Calculated properties

| compound | system | method | remark | result |
|---|---|---|---|---|
| H-terminated Si(100)-(2×1), one H per surface dimer atom | reaction Mo(cht)(CO)3 → Mo(cht)(CO)2* + CO (Mo(cht)(CO)3 = tricarbonyl(cycloheptatriene)molybdenum), 1.18 nm² cell | r2SCAN+rVV10 | this method missed its lab check on barriers | barrier height measured from the adsorbed state 1.62 eV; apparent activation energy relative to the separated reactants 1.07 eV |
| otherwise H-covered Ge(001)-2×1 | reaction B2H6(g) → BH3* + BH3(g) (dissociative adsorption; one BH3 stays on the Ge atom) at the two atoms of one dimer (bare Ge and bare Si), 2.56 nm² cell | r2SCAN+rVV10 | this method missed its lab check on barriers; the products lie above the transition state; the saddle covers only part of the step | ΔE‡ (from the adsorbed state) 0.19 eV; TS energy vs. separated reactants -0.11 eV; overall kinetic barrier for reaction and desorption (largest cumulative climb between any state and a later one) 0.61 eV |